CaY2Cu6 in P6/mmm was studied in DFT (PBEsol), where its electronic DOS in a window of about ±0.2 eV centered on the Fermi energy equals 0.531 states/eV per atom, its G_VRH equals 23.69 GPa, its isotropic Young's modulus in the Voigt–Reuss–Hill (VRH) scheme equals 64.64 GPa, its elastic stiffness coefficient c11 equals 129.9 GPa, its elastic stiffness coefficient c12 equals 89.45 GPa and its elastic stiffness coefficient c13 equals 56.66 GPa.
A neutral missing In atom (VIn) in orthorhombic Ge2InSr5 in #69 (relative to the pure elements, supercell of 32 atoms) was studied in r²SCAN+D3(BJ)-ATM, where its defect formation enthalpy ΔHf equals 1.40 eV.
A sheet of HfS2Se2Ta was studied in DFT (PBEsol), where its electronic DOS in a window of about ±0.4 eV centered on the Fermi energy equals 0.352 states/eV per atom.
Within DFT (r2SCAN), a P-for-Se substitution (PSe) (site 5 of 7) in monoclinic ScSe7Y4 in #8 (sublattice concentration 1/21) is found to have an a of 13.16 Å, a b-axis lattice constant of 3.936 Å, a unit cell dimension c of 12.06 Å, a mean dopant–neighbour distance over the 5 closest atoms of 2.803 Å and a per-atom volume change ΔV/V0 of 0.068 %.
the (100) monoclinic AlCu5Ni2Pt2 surface in #5 (8.4 Å thick layer) was studied in DFT (r2SCAN), where its surface energy equals 1.64 J m⁻².
Within SCAN+rVV10, a Ni-for-Ga substitution (NiGa) in wolframite-type GaO4Ta in #13 (doped with 12.5% nickel) is found to have a total spin magnetic moment of the cell of 1 μB and a largest on-site spin moment of 1.043 μB.
Within DFT (PBEsol), tetragonal MoO6V2 in #136 is found to have a theoretical bandgap energy of 0.00 eV.
Within DFT-LDA, a neutral missing Fe atom (VFe) (4-fold site) in hexagonal Fe6MgP4 in #187 (supercell size: 33 atoms) (remark: doubtful: the average over energy may be far from the value at the Fermi level itself, and can even change the other way) is found to have an electronic DOS in a window of about ±0.4 eV centered on the Fermi energy of 1.011 states/eV per atom.
A neutral Mg vacancy in MgAl2Se4 in I-4 (35-atom cell, from the pure elements) was studied in DFT (r2SCAN), where its defect formation enthalpy ΔHf equals 5.17 eV.
Within DFT (PBEsol), Cs2AuP in Cmcm is found to have a hole effective mass mh* harmonically averaged over directions of 0.668 mₑ and a largest normal-mode wavenumber at the simulation cell's Brillouin-zone center of 301.0 cm^-1.
A sheet of MgMoO6Te was studied in BEEF-vdW, where its E_vac − E_VBM equals 8.24 eV.
P substituting for Te in K2PtTe2 in C2/m (1 in 14) was studied in DFT (r2SCAN), where its a equals 8.872 Å, its b-axis lattice constant equals 10.26 Å, its unit cell dimension c equals 3.966 Å, its mean dopant–neighbour distance over the 2 closest atoms equals 2.325 Å and its per-atom volume change ΔV/V0 equals -1.170 %.
A neutral Ti vacancy (next to 6 Al and 6 Ti) in Ti2Al in P-62m (36-atom cell) was studied in r²SCAN+D3(BJ), where its electronic DOS in a window of about ±0.4 eV centered on the Fermi energy equals 0.841 states/eV per atom.
Within r²SCAN+D3(BJ), monoclinic SSb8Se5Te6 in #8 (remark: doubtful: it includes the strain energy of another functional's geometry) is found to have an E_form of -0.17 eV per atom.
Within PBEsol+DMFT, tetragonal MnNiZn6 in #123 is found to have a largest long-lived d-shell local moment in the paramagnetic state of 2.704 μB and a largest instantaneous d-electron local moment of 2.994 μB.
the (10-10) hexagonal Al2Ti surface in #194 (8.8 Å thick layer) was studied in BEEF-vdW, where its work function φ equals 4.26 eV.